DFT results

According to PBEsol, Cs4Tl3InI8 (P-3m1) (remark: doubtful: it includes the strain energy of another functional's geometry) has an energy of mixing from CsTlI2 and CsInI2 in the P-3m1 structure of 0.063 meV/atom.